Computed values

formula; space group; system; method; remark; result
dissociation of adsorbed H2O into adsorbed OH and adsorbed H on the Si-terminated (011) surface of PtSi (b < a < c setting) precovered with 15.8 Si per nm²; -; 1.58 nm² cell; harmonic transition-state theory on optB88-vdW//rev-vdW-DF2; "the same calculation in rev-vdW-DF2 missed its lab check on clean surfaces' barriers; the surface itself rearranges; the layer rearranges into a lower form than its reference; an adsorbed state may be short-lived; the search may have missed a lower arrangement of the layer"; base-10 logarithm of the per-site reverse rate constant in s⁻¹ at 300 °C and unit coverages -5.9
an intermediate of the gas-phase oxidative addition Ir(acac) + CH4 → IrH(acac)(CH3); -; "singlet, with both the old and the new bonds; acac: acetylacetonate"; ωB97X-D3(BJ); -; "S − S(separated reactants) at 298 K and 1 bar -122.6 J/(mol K); Hirshfeld charge of the first reactant fragment -0.07 e"
ScAl7N8; Cm; substitutional Sr impurity at the Al site (SrAl), an ordered alloy, on the 2a site with 4 N neighbours at a mean 1.91 Å; DD-RSH-CAM; this charge state isn't settled; "shortest Sr–N bond length, q = +3 2.20 Å; off-center displacement of Sr (charge state +3) 0.77 Å; shortest Sr–N bond length, q = +2 2.26 Å; off-center displacement of Sr (charge state +2) 0.14 Å; shortest Sr–N bond length, q = +1 2.28 Å; off-center displacement of Sr (charge state +1) 0.16 Å"
cubic BN; -; pair made of a B vacancy and an interstitial H atom (V_B–H_i), charge +1, spin 3/2, about C3v symmetry, nucleus: N with 1 H at 1.03 Å and 3 B at 1.56 Å, 2.78 Å from the atom with the most spin; r2SCAN on HSE06 geometries; "a state with opposed spins is lower; not HSE06's ground state; in a test radical the isotropic part was over 25% off the all-electron value"; "isotropic ¹⁴N hfcc 0.65 MHz; nitrogen-14 anisotropic hyperfine parameter (A∥ − a)/2 1.16 MHz"
3C-SiC; F-43m; Pb on C's site, neutral; HSE06 (partly with r2SCAN force constants) + T-matrix; not checked against measurements; frequency of the lowest phonon-scattering resonance, sharp or broad, determined from scattering phase shifts 3.0 THz
hydrogen-terminated silicon (111) with one hydrogen atom on each outermost silicon atom; -; intact adsorbed BH3, coverage 0.87 per nm²; r2SCAN on r2SCAN+rVV10 geometries; -; ΔVL on adsorption with respect to the adsorbate-free substrate 0.33 eV
the gas-phase dissociation NbF5(NHMe2)⁻ → NbF4(NHMe2)⁻ + F; -; -; ωB97M-V//ωB97X-D3(BJ); "not checked against measurements; a ground state's spin is unsure"; D(0 K) 6.23 eV
amorphous Ga-Zn-O with Ga:Zn = 2:1; -; "O atom (bonded to 3 Ga; 2.85 Å from the defect) at interstitial H (charge -1; as H on metal; nearest metals Zn at 1.6 Å, Ga at 1.9 Å, Ga at 2.9 Å, Ga at 2.9 Å and Ga at 3.0 Å)"; r2SCAN meta-GGA; "such values missed their lab check; a learned potential made the glass; usually not the lowest form at this charge"; "NQCC C_Q for ¹⁷O 5.23 MHz; asymmetry ηQ of the quadrupole coupling tensor 0.41"
vitreous In2O3; -; reaction In-O + H2S → In-SH + H-O of one molecule with one In-O bond, at one 2.36 Å bond picked for a low transition state, with the attacked In bonded to 6 O, and the leaving O to 4 In at angles of 93°, 93° and 134° to the bond; rev-vdW-DF2 on r2SCAN+rVV10 geometries; "the same calculation in r2SCAN+rVV10 missed its lab check on reaction energies; a learned potential made the glass; other bonds change too; the search is unsure in glasses with a metal; the molecule falls apart with no barrier"; ΔEr with respect to the isolated gas molecule and the empty glass host (exothermic if < 0) 1.61 eV
near-interfacial V_O defect with one S atom added, a-ZrO2 on a-Al2O3; -; 0.1 Å into the amorphous Al2O3 from interface 1; HSE06 hybrid DFT; "one site in one model; includes a wider rearrangement of the stack; a lower structure may be missing; the passivant doesn't stay bonded at the defect; an unsure charge correction; not checked against measurements"; Eb(S) at EF = EV of a-ZrO2 (vs. free S atom, Eb > 0 means bound) 9.58 eV
reaction Al(C2H5)(Cp)* → Al(Cp)* + C2H5* on Al-terminated NiAl(100); -; -; harmonic transition-state theory on optB88-vdW//rev-vdW-DF2; "the same calculation in rev-vdW-DF2 missed its lab check on barriers; an adsorbate's ring lies on the surface, and has nearly left its metal"; "log10 of the forward rate constant in s⁻¹ at 200 °C 4.9; log10 of the forward rate constant in s⁻¹ at 300 °C 6.2; log10 of the forward rate constant in s⁻¹ at 400 °C 7.1; base-10 logarithm of the per-site reverse rate constant in s⁻¹ at 300 °C and unit coverages 3.1"
monoclinic HfO2; P2_1/c; pair made of a substitutional In impurity at the Hf site and a substitutional Lu impurity at the Hf site (InHf–LuHf), charge -1, spin 1/2, about C1 symmetry, nucleus: O with 3 Hf at 2.05 to 2.15 Å, 2.65 Å from the atom with the most spin; DD-PBE0 on HSE06 geometries; this charge is never the stable one; "¹⁷O A_iso -14.5 MHz; axial component of the ¹⁷O hyperfine tensor, (A∥ − A_iso)/2 -14.2 MHz; ¹⁷O quadrupolar coupling constant CQ -1.54 MHz; net unpaired spin inside the atomic Voronoi polyhedron 0.083 electrons"
a-InGaZnO (In:Ga:Zn = 4:1:1); -; O atom (bonded to 3 In and 1 Ga at 1.96 to 2.27 Å), defect-free, quenched sample 5; HSE06 on r2SCAN geometries; "such values missed their lab check; a learned potential made the glass"; NQCC C_Q for ¹⁷O -2.15 MHz
an extra Zr atom in amorphous TaB2; -; relaxed from the largest voids, mean over sites; RPBE on r2SCAN geometries; "not checked against measurements; a learned potential made the glass"; solution energy with bulk zirconium as the reference state -0.60 eV
amorphous Ga-Zn-O with Ga:Zn = 1:5; -; "O atom (neighbours Ga at 1.83 Å (which has 4 O), Zn at 1.92 Å (4 O), Zn at 2.03 Å (4 O), Zn at 2.14 Å (3 O); 2.46 Å from the defect) at an O vacancy (charge 0; the missing O was bonded to 1 Ga and 2 Zn; nearest metals Zn at 1.6 Å, Zn at 1.6 Å, Ga at 2.4 Å, Zn at 2.7 Å and Zn at 2.8 Å)"; r2SCAN meta-GGA; "not checked against measurements; a learned potential made the glass; with the core hole its sign may differ"; "initial-state ΔBE(O 1s) vs. the O mean in the defect-free film 0.54 eV; change in the atom's initial-state O 1s binding energy on introducing the defect 0.42 eV"
InGaZnO4; P2/m; pair made of a substitutional Li impurity at the Zn site and a substitutional Sn impurity at the Ga site (LiZn–SnGa), Ga and Zn ordered in rows, charge +1, spin 1/2, about C1 symmetry, nucleus: Ga with 5 O at 1.86 to 2.10 Å, 1.98 Å from the atom with the most spin; HSE06 hybrid DFT; the isotropic part lacks core polarization; "⁶⁹Ga isotropic hyperfine coupling -64.4 MHz; b(⁶⁹Ga) (axial hf term, A∥ = a + 2b) -1.06 MHz"